Simulation summary

r²SCAN+rVV10 gives the reaction HfCl4 → HfCl3* + Cl* at a full inhibitor layer of 1-hexene (bound by BuCHCH2 → C6H11* + ½ H2; 4.4 per nm²) on clean Ru(0001) surface (in-plane cell area 1.57 nm²) (remark: the inhibitors move aside, over an unknown barrier) a reacting Hf-Cl distance at the transition state of 3.55 Å, a reacting Hf-Ru distance at the transition state of 2.88 Å and a reacting Cl-Ru distance at the transition state of 2.32 Å.
r²SCAN+rVV10 gives HfCl4 adsorbed on a full inhibitor layer of (3-aminopropyl)triethoxysilane (bound by APTES → SiC7H18NO2* + C2H5O*; 1.3 per nm²) on clean W(110) surface (in-plane cell area 1.48 nm²) (remark: not checked against measurements; the adsorbed precursor has a lower state, perhaps behind a barrier; the reference layer relaxed to a lower form) a molecular adsorption energy (negative if bound) of -0.50 eV.
transition-state theory on rev-vdW-DF2//r²SCAN+rVV10 predicts that the reaction [C4H9S]* + Ru(PhEt)(Et-chd) → [C4H9S]Ru(PhEt)* + Et-chd (Ru(PhEt)(Et-chd) = (1-ethyl-1,4-cyclohexadiene)(ethylbenzene)ruthenium) at a full inhibitor layer of butanethiol (bound by BuSH → C4H9S* + ½ H2; 6.1 per nm²) on clean Cu(111) surface (supercell area 1.48 nm², p_gas = 10 Pa) (remark: not checked against measurements; from a constrained structure, not a true saddle; its electronic state is in doubt; the final products' energy is unknown; with estimated vibrations) has a log10 of the net rate per site in s⁻¹, ignoring competing reactions (150 °C) of -88.3, a log10 of the net rate per site in s⁻¹, ignoring competing reactions (250 °C) of -71.3 and a log10 of the net rate per site in s⁻¹, ignoring competing reactions (350 °C) of -59.7.
transition-state theory on optB88-vdW//r²SCAN+rVV10 gives the reaction Ru(acac)2(CO)2 → Ru(acac)2(CO)* + CO (Ru(acac)2(CO)2 = bis(acetylacetonato)dicarbonylruthenium) on TiN(111) terminated by a full O overlayer where the next N plane would sit, with one H per three O (supercell area 1.62 nm², p_gas = 10 Pa) (remark: r2SCAN+rVV10 missed its lab check on sticking probabilities; the saddle may be that of another motion; with estimated vibrations) a log10 of the net rate per site in s⁻¹, ignoring competing reactions (150 °C) of -14.6, a log10 of the net rate per site in s⁻¹, ignoring competing reactions (250 °C) of -13.1, a log10 of the net rate per site in s⁻¹, ignoring competing reactions (350 °C) of -12.0 and a log10 of the net rate per site in s⁻¹, ignoring competing reactions (450 °C) of -11.2.
transition-state theory on optB88-vdW//r²SCAN+rVV10 predicts that the reaction acetone → C3H5O* + H* (as an enolate) on amorphous HfO₂ surface bearing 6.7 OH groups per nm² (supercell area 1.19 nm², p_gas = 10 Pa) (remark: r2SCAN+rVV10 missed its lab check on sticking probabilities; one patch of a glass that a learned potential made; with estimated vibrations) has a log10 of the rate constant of the reaction from the adsorbed state in s⁻¹ (250 °C) of 3.6.
transition-state theory on ωB97M-V//r²SCAN+rVV10 gives the reaction O-H* + Ru(tmm)(CO)3 → O-Ru(CO)3(tmm·H)* (Ru(tmm)(CO)3 = tricarbonyl(trimethylenemethane)ruthenium) at a full inhibitor layer of (dimethylamino)dimethyl(octyl)silane (bound by SiMe2(nOct)(NMe2) + H* → SiC10H23* + C2H7N; 2.8 per nm²) on amorphous SiO2 with 4.1 OH per nm² (1.45 nm² cell, gas at 10 Pa) (remark: not checked against measurements; from a constrained structure, not a true saddle; one patch of a glass that a learned potential made; the final products' energy is unknown; the slab has a lower form; with estimated vibrations) a log10 of the net rate per site in s⁻¹, ignoring competing reactions (150 °C) of -38.0, a log10 of the net rate per site in s⁻¹, ignoring competing reactions (250 °C) of -31.0 and a log10 of the net rate per site in s⁻¹, ignoring competing reactions (350 °C) of -26.3.